{"formula": "Li4Ca3Si2N6", "sg": "C2/m, no. 12", "case": "neutral Li antisite on the Ca site (Li(Ca)) (8-fold site), 30-atom cell, from the pure elements", "xc": "optB86b-vdW", "remark": "doubtful: it includes the strain energy of another functional's geometry", "formation energy E_f [eV]": 2.39}
{"formula": "ordered Sc0.625In0.375N", "sg": "Pmmm, no. 47", "case": "neutral N-site vacancy (V(N)) (site 1 of 4), 32-atom cell, from the pure elements", "xc": "r2SCAN+D3(BJ)", "formation energy E_f [eV]": 2.46}